{"compound": "Br6MgSc2", "space_group": "C2/m", "method": "r²SCAN+D3(BJ)", "cell length a [angstrom]": 14.42, "unit cell dimension b [angstrom]": 3.751, "c [angstrom]": 9.183}
{"compound": "Mo2GaB", "space_group": "P63/mmc", "system": "neutral B-on-Ga antisite, 32-atom cell, from the pure elements", "method": "PET-OMat-S (machine-learned potential)", "formation energy E_f [eV]": 1.8}